Calculated properties

With DFT-PBEsol, we obtain for ZrW2MoC4 in C2/m (remark: doubtful: the cells may differ in a second way, such as a distortion that only some of them made, so their differences needn't come from the stated change) a formation energy of -0.18 eV/atom.